Calculated properties

* Sc$_{6}$AsN$_{5}$ [P31m], +0.5% isotropic strain within the (0001) plane: SOGGA average volume per atom 15.4 Å³ per atom